DFT results

Crystal	Case	Method	Remark	E_mix (reference: BaSnPCl and BaZrPCl sheets of the same type) [meV atom⁻¹]
Ba4ZrSn3P4Cl4	sheet	PBEsol	doubtful: the cell and its end members may not have kept one structure	15.28